Calculated properties

HSEsol gives zinc substituting for aluminum adjacent to zinc substituting for aluminum in sapphire (Al2O3) (ground-state structure at each charge state q) (remark: not checked against measurements) a relaxation volume (charge 0) of 8.8 Å³.